When a surface O atom (bonded to 4 La; 1.0 Å below the adsorbate-free surface's top heavy atom) beside the adsorbed product of the step Hf(NMe2)4 → Hf(NMe2)3* + NMe2* on clean (0001) surface of hexagonal La2O3 (adsorbed at a surface density of 0.83 × 10¹⁴ per cm²) is calculated with r2SCAN+rVV10 (remark: the product may have lower forms), the shortest O-La bond distance is 2.31 Å and the distance from O to its farthest bonded La neighbor is 2.55 Å.